Computed values

With HISS + transition-state theory with a kT/h prefactor, we obtain for regular Si–O bond near the interface between amorphous SiO$_{2}$ and amorphous Al$_{2}$O$_{3}$ on top of it (0.4 Å into the amorphous Al2O3 from interface 1, total charge 0, reaction: Si-O + HF → Si-F + H-O) (remark: one path at one site in one model; an end point may not be fully relaxed; not checked against measurements) a log10 of the ZPE-corrected reverse rate constant in s⁻¹ at 125 °C of 2.2 and a log10 of the ZPE-corrected reverse rate constant in s⁻¹ at 400 °C of 6.8.

With HSE06 + transition-state theory with a kT/h prefactor, we obtain for an As dangling bond (backed by one As, one Ga and one In) near the interface of Al2O3 on As-terminated In0.5Ga0.5As(001) (1.4 Å into the In0.5Ga0.5As from interface 2, the lower As-terminated (001) face of In0.5Ga0.5As against Al2O3, total charge 0, reaction: As-H → H in one of that atom's back bonds) (remark: one path at one site in one model; the bonds that change differ from those named; not checked against measurements) a log10 of the ZPE-corrected reverse rate constant in s⁻¹ at 125 °C of -5.0 and a log10 of the ZPE-corrected reverse rate constant in s⁻¹ at 400 °C of 2.6.

With HSE06 + transition-state theory with a kT/h prefactor, we obtain for a Si dangling bond (Si₂Ge back-bonds) near the interface of SiO$_{2}$ with Si$_{0.5}$Ge$_{0.5}$(001) strained to the Si lattice (0.8 Å into the Si0.5Ge0.5 from interface 2, total charge 0, reaction: Si-H + HF → Si-F + H2) (remark: one path at one site in one model; not checked against measurements) a log10 of the ZPE-corrected reverse rate constant in s⁻¹ at 125 °C of -8.8 and a log10 of the ZPE-corrected reverse rate constant in s⁻¹ at 400 °C of 0.3.

Calculations on Si dangling bond with two Si and one O back bonds near the Si(001)/HfSiO$_{4}$ interface (0.6 Å into the Si from interface 2, the lower (001) face of Si against HfSiO4, total charge 0, reaction: Si• + H2S → Si-SH + H) with RPBE + transition-state theory with a kT/h prefactor (remark: one path at one site in one model; the bonds that change differ from those named; the released atom ends up bonded, not free; not checked against measurements) yield a log10 of the ZPE-corrected reverse rate constant in s⁻¹ at 125 °C of 5.5 and a log10 of the ZPE-corrected reverse rate constant in s⁻¹ at 400 °C of 8.8.

Calculations on an N vacancy near the interface of pseudomorphic Al0.25Ga0.75N on GaN(0001) (0.9 Å into the GaN from interface 2, the N face, (000-1), of GaN against Al0.25Ga0.75N, total charge +1, reaction: the N vacancy + H2 → 2 H on its cations) with HISS + transition-state theory with a kT/h prefactor (remark: one path at one site in one model; the H2 is bound to the site; not checked against measurements) yield a log10 of the ZPE-corrected reverse rate constant in s⁻¹ at 125 °C of -12.7 and a log10 of the ZPE-corrected reverse rate constant in s⁻¹ at 400 °C of -2.0.

With r2SCAN + transition-state theory with a kT/h prefactor, we obtain for Si dangling bond with two Si and one O back bonds near the Si(001)/SiO$_{2}$ interface (1.2 Å into the Si from interface 1, total charge +1, reaction: Si-H + H in a bond of the channel → bare Si + H2) (remark: one path at one site in one model; the same calculation in HSE06 missed its lab check) a log10 of the ZPE-corrected reverse rate constant in s⁻¹ at 125 °C of 3.9 and a log10 of the ZPE-corrected reverse rate constant in s⁻¹ at 400 °C of 7.8.

Calculations on a Ge dangling bond (backed by two Si and one Ge) near the interface of SiO2 on relaxed Si0.75Ge0.25(001) (0.9 Å into the Si0.75Ge0.25 from interface 1, total charge +1, reaction: Ge-H → bare Ge + H in a nearby bond) with HSE06 + transition-state theory with a kT/h prefactor (remark: one path at one site in one model; the products have a lower arrangement; this method missed its lab check) yield a log10 of the ZPE-corrected reverse rate constant in s⁻¹ at 125 °C of 9.7 and a log10 of the ZPE-corrected reverse rate constant in s⁻¹ at 400 °C of 11.2.

With r2SCAN+rVV10 + transition-state theory with a kT/h prefactor, we obtain for a host O atom near the a-Al$_{2}$O$_{3}$/SnO(001) interface (2.6 Å into the amorphous Al2O3 from interface 2, total charge +1, reaction: O-H → H on another O, sought towards the channel's middle) (remark: one path at one site in one model; not checked against measurements) a log10 of the ZPE-corrected reverse rate constant in s⁻¹ at 125 °C of -1.0 and a log10 of the ZPE-corrected reverse rate constant in s⁻¹ at 400 °C of 4.9.

Calculations on an unsaturated bond on a Ge atom bonded to three other Ge atoms, close to the interface of GeO$_{2}$ on Ge(001) (1.5 Å into the Ge from interface 2, total charge 0, reaction: Ge-H + HF → Ge-F + H2) with HSE06 + transition-state theory with a kT/h prefactor (remark: one path at one site in one model; not checked against measurements) yield a log10 of the ZPE-corrected reverse rate constant in s⁻¹ at 125 °C of -7.8 and a log10 of the ZPE-corrected reverse rate constant in s⁻¹ at 400 °C of 0.9.

Calculations on oxygen vacancy near the a-Y$_{2}$O$_{3}$/a-SiO$_{2}$ interface (1.3 Å into the amorphous Y2O3 from interface 1, total charge 0, reaction: among the atoms of the O vacancy + H2, a step that breaks Y-O, Y-H, Y-O and Y-H and forms Y-H, Y-O, Y-H and Y-H) with RPBE + transition-state theory with a kT/h prefactor (remark: one path at one site in one model; a more direct path may be much lower; an end point may not be fully relaxed; more than one step, with one saddle converged; the path dips below its end; not checked against measurements) yield a log10 of the ZPE-corrected reverse rate constant in s⁻¹ at 125 °C of -1.0 and a log10 of the ZPE-corrected reverse rate constant in s⁻¹ at 400 °C of 4.9.

With LC-ωPBE + transition-state theory with a kT/h prefactor, we obtain for an N DB with two Si back bonds near the Si$_{2}$N$_{2}$O/(001) Si interface (4.7 Å into the amorphous Si2N2O from interface 2, total charge 0, reaction: N• + H2 → N-H + H) (remark: one path at one site in one model; the released atom ends up bonded, not free; r2SCAN's zero-point terms may not suit the hybrids; not checked against measurements) a log10 of the ZPE-corrected reverse rate constant in s⁻¹ at 125 °C of -0.2 and a log10 of the ZPE-corrected reverse rate constant in s⁻¹ at 400 °C of 5.4.

Calculations on an In DB (neighbors: 2 P, 1 O) near the Al$_{2}$O$_{3}$/InP(001) interface (In-terminated InP) (0.5 Å into the InP from interface 1, the upper cation-terminated (001) face of InP against Al2O3, total charge +1, reaction: In-H → bare In + H in a nearby bond) with HSE06 + transition-state theory with a kT/h prefactor (remark: one path at one site in one model; the bonds that change differ from those named; not checked against measurements) yield a log10 of the ZPE-corrected reverse rate constant in s⁻¹ at 125 °C of 4.6 and a log10 of the ZPE-corrected reverse rate constant in s⁻¹ at 400 °C of 8.2.